Calculated properties

crystal & space group & system & method & remark & formation energy [eV] \\
\hline
TiHfCN & #123 & neutral N-site vacancy, relative to the pure elements, supercell of 32 atoms & SCAN & doubtful: it includes the strain energy of another functional's geometry & 3.2 \\